Simulation summary

crystal, case, functional, remark, ε_vert(+1 → 0) − E_VBM of 4H-SiC [eV], Franck-Condon shift in the final state of the +1 → 0 charge transition [eV], ΔQ (+1/0) [amu^½ Å]
near-interface carbon interstitial in SiO2/4H-SiC(11-20), "0.9 Å into the amorphous SiO2 from interface 1, bonded to 1 C + 1 O at charge +2, bonded to 1 O at charge -2", HSE, one site in one model; one charge is only metastable; includes a wider rearrangement of the stack; the defect moves or rebonds away from this site; this method missed its lab check; includes rebonding, 1.30, 1.39, 14.8